BuSH adsorbed on bare Cu2O(111), molecularly adsorbed at 0.81 per nm² by r²SCAN+rVV10 -> net Bader charge on the adsorbate 0.14 e, vacuum level shift on adsorption -0.83 eV
atomic H adsorbed on Ir(111) precovered with 2.5 (MeCp) per nm², in-plane cell area 1.61 nm² by rev-vdW-DF2 -> net Bader charge on the adsorbate -0.13 e, work function change on adsorption 0.04 eV, highest harmonic wavenumber of the adsorbate 2088 cm-1
cyclo[C(CHCH3)CHCHCHCHCH]* on Mo(111) by rev-vdW-DF2 -> net Bader charge on the adsorbate -0.88 e, work function change on adsorption (one adsorbate per 1.2 nm²) -0.54 eV, highest harmonic wavenumber of the adsorbate 3093 cm-1
TiHF3 adsorbed on Al-terminated γ-TiAl(110) by rev-vdW-DF2 -> net Bader charge on the adsorbate -2.04 e, work function change on adsorption (one adsorbate per 1.37 nm²) 0.22 eV, highest harmonic wavenumber of the adsorbate 1276 cm-1
CH3 adsorbed on Al/Ni-terminated NiAl(110) precovered with 5.3 CH3 per nm², 0.94 nm² cell by rev-vdW-DF2 -> net Bader charge on the adsorbate -0.57 e, work function change on adsorption -0.22 eV, highest harmonic wavenumber of the adsorbate 2917 cm-1
atomic N adsorbed on amorphous HfO2 with 6.7 F per nm², 0.84/nm² coverage by r²SCAN+rVV10 (remark: one small patch, and a learned potential made the glass; the surface is metastable, as it has a lower form; a bond of the surface opens) -> net Bader charge on the adsorbate -0.50 e, vacuum level shift on adsorption 0.35 eV, magnitude of the adsorbate's Hirshfeld spin moment 0.62 μB
H2 adsorbed on Ni/Si-terminated NiSi(111) precovered with 10.4 Si per nm², 1.16 nm² cell by rev-vdW-DF2 -> net Bader charge on the adsorbate -0.02 e, work function change on adsorption 0.00 eV, highest harmonic wavenumber of the adsorbate 4245 cm-1
OH adsorbed on hydroxylated bixbyite In2O3(111), with 3.4 bridging OH per nm², molecularly adsorbed at 0.56 per nm² by r²SCAN+rVV10 (remark: a bond of the surface opens) -> net Bader charge on the adsorbate -0.67 e, vacuum level shift on adsorption 0.16 eV, magnitude of the adsorbate's Hirshfeld spin moment 0.01 μB
2,3-dimethyl-1,3-butadiene adsorbed on α-cristobalite SiO2(101) with 4.9 single silanols per nm², coverage 0.61 per nm², intact by r²SCAN+rVV10 -> net Bader charge on the adsorbate 0.06 e, vacuum level shift on adsorption -0.17 eV
Cu(acac)2 adsorbed on bare Cu(111), molecularly adsorbed at 0.67 per nm² by r²SCAN+rVV10 -> net Bader charge on the adsorbate -0.44 e, work function change on adsorption -1.02 eV, magnitude of the adsorbate's Hirshfeld spin moment 0.31 μB
CHF3 adsorbed on Ru(0001) bearing a monolayer H overlayer in fcc hollows, molecularly adsorbed at 0.99 per nm² by r²SCAN+rVV10 -> net Bader charge on the adsorbate -0.03 e, work function change on adsorption 0.26 eV
H2O adsorbate on the Ti-terminated face of bare TiN(111), molecularly adsorbed at 1.08 per nm² by r²SCAN+rVV10 (remark: the slab's magnetism is unchecked; the slab's magnetism is probably much exaggerated; at best metastable, as a reacted form is lower in r2SCAN+rVV10) -> net Bader charge on the adsorbate -0.08 e, work function change on adsorption -0.49 eV, magnitude of the adsorbate's Hirshfeld spin moment 0.12 μB
Ta(CH3O)(NH3) adsorbed on (10-11)-oriented ε-TaN terminated by nitrogen atoms by rev-vdW-DF2 -> net Bader charge on the adsorbate 1.00 e, work function change on adsorption (one adsorbate per 1.12 nm²) -1.02 eV, highest harmonic wavenumber of the adsorbate 3396 cm-1
atomic H on NH2/NH-covered β-Si3N4(10-10) (4.5 and 4.5 per square nanometre, respectively), 0.76/nm² coverage by r²SCAN+rVV10 (remark: a self-trapped state could be lower) -> net Bader charge on the adsorbate 0.48 e, vacuum level shift on adsorption 0.81 eV, magnitude of the adsorbate's Hirshfeld spin moment 0.02 μB
Mo(CO)6 on bare tetragonal rutile TiO2(110), molecularly adsorbed at 0.87 per nm² by r²SCAN+rVV10 -> net Bader charge on the adsorbate 0.03 e, vacuum level shift on adsorption -0.69 eV
HNMe2 adsorbed on diamond(100)-(2×1), with one H on each dimer atom, molecularly adsorbed at 0.99 per nm² by r²SCAN+rVV10 -> net Bader charge on the adsorbate -0.01 e, vacuum level shift on adsorption 0.26 eV
SiH2I2 adsorbed on Si(100)-(2×1), with one H on each dimer atom, coverage 0.85 per nm², intact by r²SCAN+rVV10 -> net Bader charge on the adsorbate 0.01 e, vacuum level shift on adsorption 0.11 eV
SiI2N(C(CH3)(NCH3))(CH3) adsorbed on Si-terminated MnP-type RhSi(011) (axes b < a < c) by rev-vdW-DF2 (remark: some starts fell apart, so it may be short-lived) -> net Bader charge on the adsorbate -0.18 e, work function change on adsorption (one adsorbate per 1.58 nm²) -0.96 eV, highest harmonic wavenumber of the adsorbate 3090 cm-1
Ru(EtCp)2 adsorbed on bare AlN(10-10), molecularly adsorbed at 0.59 per nm² by r²SCAN+rVV10 (remark: partly dissociated, with a bond stretched by over 18%) -> net Bader charge on the adsorbate -0.43 e, vacuum level shift on adsorption -0.62 eV
NH3 adsorbed on the clean m-ZrO2(001) surface, molecularly adsorbed at 0.93 per nm² by r²SCAN+rVV10 (remark: the surface is metastable, as it has a lower form) -> net Bader charge on the adsorbate 0.07 e, vacuum level shift on adsorption -0.70 eV
Rh(chd) adsorbed on Rh(111), chd: 1,3-cyclohexadiene by rev-vdW-DF2 -> net Bader charge on the adsorbate 0.28 e, work function change on adsorption (one adsorbate per 1.01 nm²) -1.15 eV, highest harmonic wavenumber of the adsorbate 3094 cm-1
CHNH2/TiSi(210) (Si termination, lattice parameters b < c < a) by rev-vdW-DF2 -> net Bader charge on the adsorbate -1.08 e, work function change on adsorption (one adsorbate per 0.97 nm²) -0.74 eV, highest harmonic wavenumber of the adsorbate 3432 cm-1
HNEt2 adsorbed on bare RuAl(110), molecularly adsorbed at 1.00 per nm² by r²SCAN+rVV10 -> net Bader charge on the adsorbate 0.07 e, work function change on adsorption -1.38 eV
NH adsorbed on bare Ge(100), with buckled dimers (p(2×2)), coverage 0.78 per nm², intact by r²SCAN+rVV10 (remark: at best metastable, as a reacted form is lower in r2SCAN+rVV10) -> net Bader charge on the adsorbate -1.01 e, vacuum level shift on adsorption -0.05 eV, magnitude of the adsorbate's Hirshfeld spin moment 0.00 μB